## surface step RuCl2(CO)3* + B* → RuCl(CO)3* + BCl* on the (0001) face of ruthenium
harmonic transition-state theory on RPBE//rev-vdW-DF2 results
remark: a ligand is bound by another atom than usual
base-10 logarithm of the per-site reverse rate constant in s⁻¹ at 300 °C and unit coverages: 0.0

## V_Ga-H complex near the interface of Al2O3 on GaN(0001), 3.4 Å into the GaN from interface 1, the Ga face, (0001), of GaN against Al2O3
HSE06 hybrid DFT results
remark: one site in one model; the defect moves or rebonds away from this site
net spin magnetic moment in charge state +4: 0.00 μ_B
closest-neighbor bond length of the H atom, to N, charge state +4: 1.011 Å
IAO charge on the hydrogen atom (q = +4): 0.28 e

## β-phase ZrF4(100) with a single added ZrF4 unit, reaction Zr(tfac)2* + F* + Htfac(g) → Zr(tfac)3* + HF(g) (tfac = trifluoroacetylacetonate) at the added Zr atom (originally bonded to 6 F), 1.54 nm² cell
ωB97M-V//r²SCAN+rVV10 results
remark: not checked against measurements; crowded by its periodic images
ΔE_uptake of the ligand: -0.25 eV

## silicon (Si), boron-sulfur pair (B(Si)–S(Si)), net spin 0 μB at charge +1 and 1 μB at charge 0
HSE06 hybrid DFT results
ΔQ in the one-dimensional configuration coordinate diagram (+1/0): 0.64 amu^½ Å
peak atomic displacement for the +1/0 charge-state pair: 0.04 Å